Calculated properties

[DFT-r2SCAN] SnCu3 [#194], Cd atom occupying a Cu lattice site, 1-in-18 replacement: unit-cell edge length a = 5.587 Å, c-axis length = 4.300 Å, average of the 12 shortest interatomic distances from the doping site = 2.802 Å, lattice volume change on a per-atom basis = 3.274 %
[DFT-r2SCAN] AlTi8C4 [#12]: unit-cell edge length a = 14.97 Å, lattice parameter b = 3.114 Å, c-axis length = 10.59 Å
[DFT-r2SCAN] Ni7PtGe5Si3 [#6], Fe atom occupying a Ni lattice site (site 2 of 7), 1-in-14 replacement: unit-cell edge length a = 5.277 Å, lattice parameter b = 3.426 Å, c-axis length = 11.65 Å, average of the 10 shortest interatomic distances from the doping site = 2.524 Å, lattice volume change on a per-atom basis = -0.167 %
[DFT-r2SCAN] GaCo4Mn3 [#139]: unit-cell edge length a = 4.003 Å, c-axis length = 11.41 Å, calculated density = 8.538 g/cm^3, ⟨dNN⟩ = 2.440 Å, min. internuclear distance = 2.426 Å